Simulation summary

DFT-PBEsol predicts that Ti8Si7Ge (P2/m) has a density of electronic states g(E) within roughly 0.4 eV on either side of the Fermi level of 0.599 states/eV per atom. DFT-PBE gives RuNiSi$_4$ (P4/mmm) a density of electronic states g(E) within roughly 0.4 eV on either side of the Fermi level of 0.360 states/eV per atom. vdW-DF predicts that the neutral C interstitial (C$_{i}$) in MoN (P6$_3$/mmc) (32 atoms/cell) has a density of electronic states g(E) within roughly 0.4 eV on either side of the Fermi level of 0.372 states/eV per atom. DFT-r2SCAN gives substitutional Zr on the Nb site (ZrNb) in Nb$_2$CN (R$\bar{3}$m) (1-in-14 replacement) a density of electronic states g(E) within roughly 0.4 eV on either side of the Fermi level of 0.306 states/eV per atom. PBE+SOC predicts that substitutional P on the C site (PC) (site 2 of 2) in ε-Fe2N-type W$_2$C (1-in-9 replacement) has a density of electronic states g(E) within roughly 0.4 eV on either side of the Fermi level of 0.588 states/eV per atom. DFT-PBEsol gives BaTaO$_3$ (R$\bar{3}$m) a density of electronic states g(E) within roughly 0.4 eV on either side of the Fermi level of 0.228 states/eV per atom. DFT (LDA) gives a neutral Ta vacancy in TaMoS2Se2 (P-6m2) (under -3% of biaxial strain in the (0001) plane (on the ordered crystal's own axes), 24-atom cell) a density of electronic states g(E) within roughly 0.4 eV on either side of the Fermi level of 0.223 states/eV per atom. DFT-PBE gives YSc$_5$N$_6$ (P$\bar{3}$m1) a density of electronic states g(E) within roughly 0.4 eV on either side of the Fermi level of 0.035 states/eV per atom. optB88-vdW gives WNbS$_2$Te$_2$ (P3m1) (remark: doubtful: the average over energy may be far from the value at the Fermi level itself, and can even change the other way) a density of electronic states g(E) within roughly 0.4 eV on either side of the Fermi level of 0.451 states/eV per atom. DFT-r2SCAN gives a neutral Rb-site vacancy (VRb) in Rb$_2$PdAgF$_6$ (I4/mmm) (30 atoms/cell) (remark: doubtful: this method may have relaxed the cell to another structure than the given one) a density of electronic states g(E) within roughly 0.4 eV on either side of the Fermi level of 0.232 states/eV per atom. DFT-PBEsol gives substitutional In on the Si site (InSi) (next to 2 Ge, 1 Ni and 5 Pt) in Pt$_3$NiGeSi$_3$ (Pm) (1-in-12 replacement) a density of electronic states g(E) within roughly 0.4 eV on either side of the Fermi level of 0.267 states/eV per atom. rev-vdW-DF2 gives P substituting for S (site 1 of 3) in TaMoS3Se (P3m1) (1 in 12) a density of electronic states g(E) within roughly 0.4 eV on either side of the Fermi level of 0.383 states/eV per atom. DFT-r2SCAN predicts that V substituting for Ta in TaFe2 (Fd-3m) (1 in 8) has a density of electronic states g(E) within roughly 0.4 eV on either side of the Fermi level of 0.872 states/eV per atom, a spin polarization near E$_F$ of 15.25 %, a total spin magnetic moment of the cell of 31.33 μ_B and a largest local magnetic moment (spin contribution) of 2.098 μ_B. rev-vdW-DF2 predicts that substitutional Fe on the W site (FeW) in ZrWS$_3$Se (P3m1) (1-in-4 replacement) (remark: doubtful: the average over energy may be far from the value at the Fermi level itself, and can even change the other way) has a density of electronic states g(E) within roughly 0.4 eV on either side of the Fermi level of 0.398 states/eV per atom. DFT-PBEsol predicts that a neutral O-site vacancy (v$_{O}$) in rutile VO$_2$ (24 atoms/cell) has a density of electronic states g(E) within roughly 0.4 eV on either side of the Fermi level of 0.570 states/eV per atom, a spin polarization near E$_F$ of 48.88 %, a total spin magnetic moment of the cell of 8.044 μ_B and a largest local magnetic moment (spin contribution) of 1.327 μ_B. revPBE gives AlGa3 (Pm-3m) a density of electronic states g(E) within roughly 0.4 eV on either side of the Fermi level of 0.396 states/eV per atom. DFT-PBEsol gives substitutional Pd on the Li site (Pd$_{Li}$) in LiVO$_2$ (P4/mmm) (1-in-8 replacement) a density of electronic states g(E) within roughly 0.4 eV on either side of the Fermi level of 0.574 states/eV per atom, a total spin magnetic moment of the cell of 0.000 μ_B and a largest local magnetic moment (spin contribution) of 1.161 μ_B. DFT-r2SCAN gives a neutral Nb-site vacancy (VNb) (next to 2 C and 4 N) in Nb$_5$CN$_4$ (I4/m) (30 atoms/cell) a density of electronic states g(E) within roughly 0.4 eV on either side of the Fermi level of 0.252 states/eV per atom. DFT-PBE predicts that a neutral Se-on-Te antisite defect (SeTe) (site 2 of 2) in Pt$_3$SSe$_3$Te$_2$ (P3m1) (36 atoms/cell) has a density of electronic states g(E) within roughly 0.4 eV on either side of the Fermi level of 0.293 states/eV per atom. DFT-r2SCAN gives substitutional Zr on the Hf site (ZrHf) (site 1 of 3) in Hf$_3$TiC$_2$N$_2$ (R3m) (16.7% Zr doping) a density of electronic states g(E) within roughly 0.4 eV on either side of the Fermi level of 0.255 states/eV per atom. DFT-PBE gives VW2Si6 (C2/m) a density of electronic states g(E) within roughly 0.4 eV on either side of the Fermi level of 0.281 states/eV per atom. DFT (LDA) gives Ni4GeSi3 (Pm) a density of electronic states g(E) within roughly 0.4 eV on either side of the Fermi level of 0.304 states/eV per atom. vdW-DF-cx predicts that Pd substituting for Co in D019 WCo3 (P63/mmc) (1 in 18) has a density of electronic states g(E) within roughly 0.4 eV on either side of the Fermi level of 0.846 states/eV per atom, a spin polarization near E$_F$ of -5.50 %, a total spin magnetic moment of the cell of 3.533 μ_B and a largest local magnetic moment (spin contribution) of 0.261 μ_B. DFT-PBEsol predicts that AlGa3As2N2 (Fmm2) has a density of electronic states g(E) within roughly 0.4 eV on either side of the Fermi level of 0.128 states/eV per atom and an energy relative to the composition-weighted average of Ga$_2$AsN and Al$_2$AsN in their P$\bar{4}$m2 forms of -1.766 meV atom⁻¹.